First-principles data

1. a-SiO2 with a surface OH coverage of 4.1 per nm², reaction C3H9OSi* + H* → C3H10OSi at a full inhibitor layer of hexamethyldisilazane (bound by SiMe3(NHSiMe3) + H* → SiC3H9* + SiC3H11N; 2.8 per nm²), in-plane cell area 1.45 nm²: transition-state theory on rev-vdW-DF2//r²SCAN+rVV10 (remark: r2SCAN+rVV10 missed its lab check on layers' densities and losses; one patch of a glass that a learned potential made; the slab has a lower form; with estimated vibrations) −k_B d ln k_des/d(1/T) of the gaseous product at 250 °C 0.51 eV, log10 k in s⁻¹ for the product desorption step at 250 °C 12.5
2. amorphous Si3N4 with surface densities of 4.3 NH2 and 4.3 NH per nm², reaction Mo(CO)6 → Mo(CO)5* + CO, supercell area 1.16 nm², p_gas = 10 Pa: transition-state theory on ωB97M-V//r²SCAN+rVV10 (remark: not checked against measurements; its edge-sharing tetrahedra may be unusually reactive; one patch of a glass that a learned potential made; the slab has a lower form) −k_B d ln k_des/d(1/T) of the gaseous product at 250 °C 0.23 eV, log10 k in s⁻¹ for the product desorption step at 250 °C 12.2